{"compound": "delafossite CuLaO2", "space_group": "R-3m", "system": "Nb atom occupying a Cu lattice site (NbCu), site fraction 1/8", "method": "r2SCAN", "remark": "doubtful: two programs disagree under PBEsol", "substitution energy [eV]": 1.3}
{"compound": "ordered In0.625Ga0.375Sb", "space_group": "P1", "system": "Ge atom occupying a Ga lattice site (GeGa) (site 3 of 3), site fraction 1/6", "method": "r2SCAN", "remark": "doubtful", "substitution energy [eV]": 1.1}
{"compound": "Na2FrAsS4", "space_group": "I-42m", "system": "Te atom occupying a S lattice site (TeS), site fraction 1/16", "method": "PBEsol", "substitution energy [eV]": 0.8}
{"compound": "Zn4BeS5", "space_group": "I-4m2", "system": "In atom occupying a Zn lattice site (InZn) (site 2 of 2), site fraction 1/20", "method": "r²SCAN+D3(BJ)-ATM", "remark": "doubtful: it includes the strain energy of another functional's geometry", "substitution energy [eV]": 2.3}
{"compound": "InIr2Sc", "space_group": "Fm-3m", "system": "Mg atom occupying an In lattice site (MgIn), site fraction 1/8", "method": "r2SCAN", "substitution energy [eV]": -0.4}
{"compound": "SnS2", "space_group": "R-3m", "system": "Ca atom occupying a Sn lattice site (CaSn) (site 2 of 2), site fraction 1/12", "method": "MACE-MPA-0+D3(BJ) (machine-learned potential)", "substitution energy [eV]": -0.8}
{"compound": "ordered Ge0.375Si0.625", "space_group": "P2/m", "system": "P atom occupying a Si lattice site (PSi) (site 3 of 5), site fraction 1/20", "method": "r2SCAN", "substitution energy [eV]": 0.4}
{"compound": "W3Ta5", "space_group": "P4/mmm", "system": "Sc atom occupying a Ta lattice site (ScTa) (site 3 of 3), site fraction 1/20", "method": "r²SCAN+SOC", "substitution energy [eV]": 1.3}
{"compound": "Au7Al5", "space_group": "C2/m", "system": "Tl substituting for Al (12-fold site), 1 in 15", "method": "PBEsol", "substitution energy [eV]": 1.6}
{"compound": "Sb2AsS2", "space_group": "C2/m", "system": "Zn atom occupying a Sb lattice site (ZnSb) (3-fold site), site fraction 1/12", "method": "SevenNet-0 (machine-learned potential)", "remark": "doubtful: it includes the strain energy of another functional's geometry", "substitution energy [eV]": 0.0}
{"compound": "ordered Cd0.5Hg0.5Te", "space_group": "I-42d", "system": "Au atom occupying a Cd lattice site (AuCd), site fraction 1/8", "method": "MACE-MPA-0 (machine-learned potential)", "substitution energy [eV]": 0.8}
{"compound": "Y6RhZn", "space_group": "C2/m", "system": "Al substituting for Zn, 1 in 4", "method": "PBEsol", "substitution energy [eV]": 0.1}
{"compound": "ordered InP0.5As0.5", "space_group": "Cm", "system": "Fe atom occupying an In lattice site (FeIn) (site 1 of 8), site fraction 1/16", "method": "BEEF-vdW", "remark": "doubtful: it includes the strain energy of another functional's geometry", "substitution energy [eV]": 1.5}
{"compound": "ZnAg6Ca2", "space_group": "P-3m1", "system": "Ni atom occupying an Ag lattice site (NiAg), site fraction 1/18", "method": "PBEsol", "substitution energy [eV]": 0.4}
{"compound": "Sn3In7", "space_group": "P6_3mc", "system": "Pb atom occupying an In lattice site (PbIn) (6-fold site), site fraction 1/28", "method": "PET-OMat-S (machine-learned potential)", "substitution energy [eV]": 0.1}
{"compound": "Fe3Mn5", "space_group": "Cmmm", "system": "Al atom occupying a Fe lattice site (AlFe) (next to 4 Fe and 8 Mn), site fraction 1/12", "method": "PET-OMat-S (machine-learned potential)", "substitution energy [eV]": -0.4}
{"compound": "V3S4", "space_group": "P6_3/m", "system": "W atom occupying a vanadium lattice site (W(V)), site fraction 1/12", "method": "PBEsol", "substitution energy [eV]": 1.3}
{"compound": "Ni6PdPt", "space_group": "P4/mmm", "system": "In atom occupying a Pd lattice site (InPd), site fraction 1/4", "method": "MACE-MPA-0 (machine-learned potential)", "substitution energy [eV]": -0.2}
{"compound": "NaSe", "space_group": "P6_3/mmc", "system": "As atom occupying a Se lattice site (AsSe), site fraction 1/16", "method": "SevenNet-0 (machine-learned potential)", "substitution energy [eV]": 1.1}
{"compound": "cubic TiSrO3", "system": "W atom occupying a Ti lattice site (WTi), site fraction 1/8", "method": "r2SCAN", "remark": "doubtful", "substitution energy [eV]": 3.9}
{"compound": "ZnRhTi", "space_group": "P-3m1", "system": "Nb atom occupying a Ti lattice site (NbTi), site fraction 1/12", "method": "HSE06", "substitution energy [eV]": 1.0}
{"compound": "ordered Sc0.5Al0.5N", "space_group": "P4mm", "system": "Ca atom occupying a Sc lattice site (CaSc) (site 1 of 3), site fraction 1/12", "method": "HSE06", "remark": "doubtful: it includes the strain energy of another functional's geometry", "substitution energy [eV]": 5.4}
{"compound": "CV2", "space_group": "P-3m1", "system": "F atom occupying a C lattice site (F(C)), site fraction 1/9", "method": "r²SCAN+SOC", "substitution energy [eV]": -0.2}
{"compound": "Al2Cu9Sr3", "space_group": "C2/m", "system": "Zn atom occupying a Cu lattice site (ZnCu) (4-fold site), site fraction 1/18", "method": "HSE06", "substitution energy [eV]": -0.2}